First-principles data

When the point defect Bi(S) in galena (lead sulfide) (Fm-3m) (growth conditions chosen to minimise the dopant's formation energy, chemical potentials of 0 eV (Bi) and -1.34 eV (S) referenced to the elements) is calculated with r2SCAN+rVV10 with HSE06 band edges (remark: not checked against measurements), the formation energy in the +3 charge state with the Fermi level at the valence band maximum is 1.62 eV, the formation energy in the -1 charge state with the Fermi level at the valence band maximum is 1.49 eV and the formation energy ΔE_f with the Fermi level at the center of the bandgap is 1.09 eV. We ran r2SCAN with HSE06 band edges on interstitial N in ZrSiO4 (I41/amd) (in the growth that favours it most, with chemical potentials relative to the elements of -1.03 eV for N) (remark: a lower state may be missing; an unsure finite-size correction; not checked against measurements) and found that its formation energy in the +5 charge state with the Fermi level at the valence band maximum is -0.67 eV and its formation energy in the +4 charge state with the Fermi level at the valence band maximum is -0.38 eV. When the point defect Ca(Mo) in 2H-molybdenum ditelluride (P63/mmc) (growth conditions chosen to minimise the dopant's formation energy, chemical potentials of -3.83 eV (Ca) and -0.92 eV (Mo) referenced to the elements) is calculated with r2SCAN+rVV10 with HSE06 band edges (remark: a lower state may be missing; not checked against measurements), the formation energy in the -3 charge state with the Fermi level at the valence band maximum is 6.14 eV and the formation energy in the -4 charge state with the Fermi level at the valence band maximum is 7.56 eV. We ran r2SCAN with HSE06 band edges on the point defect Si(i) in polar orthorhombic zirconia (growth conditions chosen to minimise the dopant's formation energy, Si chemical potential -0.07 eV referenced to the element) (remark: a lower state may be missing; not checked against measurements) and found that its formation energy in the -1 charge state with the Fermi level at the valence band maximum is 10.67 eV and its formation energy in the -2 charge state with the Fermi level at the valence band maximum is 15.56 eV. We ran HSE06 on the point defect Ag(i) in cubic calcium fluoride (each chemical potential set to the energy per atom of the pure element) (remark: a lower state may be missing; the guest may have taken a host atom's site; not checked against measurements) and found that its formation energy in the -1 charge state with the Fermi level at the valence band maximum is 13.52 eV. When the point defect Sb(Se) in ordered GeSe0.25S0.75 (P-1) (ordered alloy, under the most favorable growth conditions for the defect, Δμ_Sb = 0 eV and Δμ_Se = -0.48 eV relative to the elemental phases) is calculated with r2SCAN+rVV10 with HSE06 band edges (remark: not checked against measurements), the formation energy in the +3 charge state with the Fermi level at the valence band maximum is 1.36 eV, the formation energy in the +1 charge state with the Fermi level at the valence band maximum is 1.28 eV, the formation energy in the 0 charge state with the Fermi level at the valence band maximum is 1.48 eV, the formation energy in the -1 charge state with the Fermi level at the valence band maximum is 1.78 eV and the formation energy ΔE_f with the Fermi level at the center of the bandgap is 0.97 eV. When Pd on In's site in InAlP2 (P-4m2) (in the growth that favours it most, with chemical potentials relative to the elements of -0.79 eV for Pd and -0.4 eV for In) is calculated with r2SCAN with HSE06 band edges (remark: an unsure finite-size correction; not checked against measurements), the formation energy in the -3 charge state with the Fermi level at the valence band maximum is 7.23 eV. We ran r2SCAN with HSE06 band edges on the point defect N(As) in ordered AlSb0.125As0.875 (F-43m) (ordered alloy, Wyckoff 24g, coordinated by 4 Al at an average distance of 2.47 Å, most favourable growth limit, chemical potentials relative to the elemental phases of -2.71 eV (N) and -0.71 eV (As)) (remark: not checked against measurements) and found that its formation energy in the 0 charge state with the Fermi level at the valence band maximum is 2.41 eV and its formation energy ΔE_f with the Fermi level at the center of the bandgap is 2.41 eV. When the point defect Re(In) in InN (indium nitride) (μ_Re − μ_Re(elemental) = -0.07 eV, μ_In − μ_In(elemental) = 0 eV) is calculated with r2SCAN with HSE06 band edges + a hydrogenic model with r2SCAN's band mass (remark: an unsure finite-size correction; not checked against measurements), the formation energy in the +3 charge state with the Fermi level at the valence band maximum is -2.59 eV, the formation energy in the +2 charge state with the Fermi level at the valence band maximum is -1.96 eV, the formation energy in the +1 charge state with the Fermi level at the valence band maximum is -1.30 eV and the formation energy in the 0 charge state with the Fermi level at the valence band maximum is -0.63 eV. When the point defect Au(i) in ferroelectric lithium niobate (R3c) (growth conditions chosen to minimise the dopant's formation energy, Au chemical potential 0 eV referenced to the element) is calculated with r2SCAN with HSE06 band edges (remark: a lower state may be missing; not checked against measurements), the formation energy in the +2 charge state with the Fermi level at the valence band maximum is -1.36 eV. When Bi on Al's site in YAl3N4 (Cm) (an ordered alloy, on the 2a site with 4 N neighbours at a mean 1.96 Å, in the growth that favours it most, with chemical potentials relative to the elements of 0 eV for Bi and -2.23 eV for Al) is calculated with r2SCAN with HSE06 band edges (remark: a lower state may be missing; the host itself is unstable; the chemical potentials are unsure; an unsure finite-size correction; not checked against measurements), the formation energy in the -4 charge state with the Fermi level at the valence band maximum is 15.88 eV. We ran r2SCAN with HSE06 band edges on the point defect Mo(i) in rutile titanium dioxide (P42/mnm) (growth conditions chosen to minimise the dopant's formation energy, Mo chemical potential 0 eV referenced to the element) (remark: a lower state may be missing; not checked against measurements) and found that its formation energy in the +3 charge state with the Fermi level at the valence band maximum is -6.25 eV, its formation energy in the +2 charge state with the Fermi level at the valence band maximum is -3.80 eV, its formation energy in the +1 charge state with the Fermi level at the valence band maximum is -1.11 eV and its formation energy in the 0 charge state with the Fermi level at the valence band maximum is 1.82 eV.